First-principles data

With r²SCAN+rVV10, we obtain for trigonal Sr2AgPI2 [P-3m1, #164] a net magnetization of 0.00 μB/atom.